First-principles data

Ti6CO3N2 (space group C2/m), (20-1) surface, ending in half a plane of O over 3 Ti by r²SCAN => displacement of surface oxygen atoms away from the middle of the slab -0.25 angstrom
LaMoO4F (space group C2/m), (110) surface, ending in half a plane of O over half a plane of O and Mo by r²SCAN => displacement of surface oxygen atoms away from the middle of the slab 0.07 angstrom
tetragonal SRO(1 0 1) surface (space group I4/mcm), top layer half a plane of SrO, then O by r²SCAN => displacement of surface strontium atoms away from the middle of the slab -0.06 angstrom, displacement of surface oxygen atoms away from the middle of the slab -0.18 angstrom
Cu2CdSnTe4 (space group I-42m), (001) surface, ending in half a plane of Cu over 2 Te by r2SCAN+rVV10 => displacement of surface copper atoms away from the middle of the slab -1.30 angstrom
Sc2AuGa2(2 0 1) surface (space group P4/mbm), top layer Ga, then Sc by r²SCAN => displacement of surface gallium atoms away from the middle of the slab 0.04 angstrom
Ba3FeN3 (space group P63/m), (0001) surface, ending in Ba3FeN3 over Ba3FeN3 by r²SCAN => displacement of surface barium atoms away from the middle of the slab 0.04 angstrom, displacement of surface iron atoms away from the middle of the slab -0.15 angstrom, displacement of surface nitrogen atoms away from the middle of the slab -0.11 angstrom
Nd3CuGeS7(11-20) surface (space group P63), top layer half a plane of Cu2Ge2S2, then 2 S by r²SCAN => displacement of surface copper atoms away from the middle of the slab -0.29 angstrom, displacement of surface sulfur atoms away from the middle of the slab -0.29 angstrom, displacement of surface germanium atoms away from the middle of the slab -0.97 angstrom
CaSn2O5(0 0 1) surface (space group P-1), top layer half a plane of Sn, then O by r²SCAN => displacement of surface tin atoms away from the middle of the slab -1.45 angstrom
TlBi2Cl7(0 1 0) surface (space group P-1), top layer Cl, then Cl and Cl by r2SCAN+rVV10 => displacement of surface chlorine atoms away from the middle of the slab 0.18 angstrom
Cs5FeO4(0 1 0) surface (space group P21/c), top layer Cs, then Cs and Cs by r2SCAN+U+rVV10 (remark: The ionisation energy lies outside the usual range, so it may be wrong) => displacement of surface cesium atoms away from the middle of the slab -0.01 angstrom
BaYF5(0 0 1) surface (space group C2/c), top layer F, then F and BaYF by r²SCAN => displacement of surface fluorine atoms away from the middle of the slab -0.20 angstrom
HfZr5C6(1 0 -1) surface (space group C2/m), top layer HfZr5C6, then HfZr5C6 by r²SCAN => displacement of surface carbon atoms away from the middle of the slab -0.02 angstrom, displacement of surface zirconium atoms away from the middle of the slab -0.08 angstrom, displacement of surface hafnium atoms away from the middle of the slab -0.12 angstrom
YNiSn (space group Pnma), (001) surface, ending in Y over NiSn by r²SCAN => displacement of surface yttrium atoms away from the middle of the slab -0.30 angstrom
MnGe2F6(1 0 -1) surface (space group P21/c), top layer F, then F and F by r2SCAN+U => displacement of surface fluorine atoms away from the middle of the slab -0.45 angstrom
Ag2HgSiO4(1 0 0) surface (space group Fmm2), top layer half a plane of Ag, then O by r²SCAN => displacement of surface silver atoms away from the middle of the slab -0.75 angstrom
AgP15(1 -1 1) surface (space group P-1), top layer 3 P, then 3 P and 3 P by r2SCAN+rVV10 => displacement of surface phosphorus atoms away from the middle of the slab -0.04 angstrom
beta-aluminum fluoride(0 1 0) surface, top layer half a plane of Al, then F by r²SCAN => displacement of surface aluminum atoms away from the middle of the slab -0.72 angstrom
β-copper(I) iodide(01-11) surface (space group P-3m1), top layer Cu, then I by r2SCAN+rVV10 => displacement of surface copper atoms away from the middle of the slab -1.06 angstrom
SmRuSi(1 0 3) surface (space group P4/nmm), top layer Si (out of RuSi), then Sm, Ru (out of RuSi) and RuSi by r²SCAN => displacement of surface silicon atoms away from the middle of the slab -0.22 angstrom
SrMg4Ga2(0 1 0) surface (space group Cmmm), top layer 2 Mg, then Ga by r²SCAN => displacement of surface magnesium atoms away from the middle of the slab -0.10 angstrom
Zr4N3(3 1 -1) surface (space group C2/m), top layer Zr4N3, then Zr4N3 by r²SCAN => displacement of surface zirconium atoms away from the middle of the slab -0.08 angstrom, displacement of surface nitrogen atoms away from the middle of the slab 0.08 angstrom
SrV3O9 (space group C2221), (010) surface, ending in 2 O over 2 V by r²SCAN => displacement of surface oxygen atoms away from the middle of the slab -0.05 angstrom
LaRu2Si2(0 0 1) surface (space group I4/mmm), top layer half a plane of La, then Si by r²SCAN => displacement of surface lanthanum atoms away from the middle of the slab -0.38 angstrom
uranium dialuminide (UAl2) (space group Fd-3m), (1 0 0)-oriented surface, top layer half a plane of Al, then U by r²SCAN => displacement of surface aluminum atoms away from the middle of the slab -0.12 angstrom
ZrPdSi (space group Pnma), (100) surface, ending in Zr over Pd by r²SCAN => displacement of surface zirconium atoms away from the middle of the slab -0.24 angstrom
CaCu5-type YCu5(10-11) surface (space group P6/mmm), top layer half a plane of Cu, then Cu and YCu2 by r²SCAN => displacement of surface copper atoms away from the middle of the slab -0.19 angstrom
LaMgPd2Ge2(10-12) surface (space group P-3m1), top layer Ge, then LaMgPd2 by r²SCAN => displacement of surface germanium atoms away from the middle of the slab -0.09 angstrom
Ti5TaC4(2 0 -1) surface (space group C2/m), top layer half a plane of Ti, then Ti and 2 C by r²SCAN => displacement of surface titanium atoms away from the middle of the slab -0.39 angstrom
NbP2S8(0 0 1) surface (space group P-4n2), top layer 2 S, then P by r²SCAN => displacement of surface sulfur atoms away from the middle of the slab 0.03 angstrom
TiRuGe(1 1 0) surface (space group Ima2), top layer half a plane of Ru, then Ti by r²SCAN => displacement of surface ruthenium atoms away from the middle of the slab -0.55 angstrom
TiPdSi(1 0 0) surface (space group Pnma), top layer Ti, then Pd by r²SCAN => displacement of surface titanium atoms away from the middle of the slab -0.34 angstrom
AuSn3Se2(1 1 0) surface (space group I4/mmm), top layer AuSn3Se2, then AuSn3Se2 by r2SCAN+rVV10 => displacement of surface selenium atoms away from the middle of the slab 0.00 angstrom, displacement of surface gold atoms away from the middle of the slab -0.21 angstrom